Calculated properties

Ba3W2O9 in R-3c / HSE06 / optical permittivity ε_opt 3.69 / lowest Γ-point optical vibrational wavenumber 32 cm^-1 / highest Γ-point phonon frequency including LO–TO splitting 889 cm^-1
Hf2ZnN in Cmcm, face: (0 1 0) / r²SCAN / area fraction of {010} facets in the Wulff shape 15 %